crystal  case  method  remark  surface excess stress per side of the slab, parallel to the 5.06 Å cell axis (negative if compressive) [N/m]  surface excess stress per side of the slab, at right angles to the 5.06 Å cell axis (negative if compressive) [N/m]  per-face excess shear stress magnitude along the 5.06 Å cell vector [N/m]
free-standing ZrO2 slab (parent phase: polar orthorhombic Pca21, orientation: (001), cation layers: 6)  polar c axis, 2 NH3 adsorbed on each surface per 27 Å² cell, surfaces labeled by the as-cut polarization  r²SCAN+rVV10  not checked against measurements; the film left that phase as it relaxed, and what it became depends on the search  -9.59  -6.18  0.36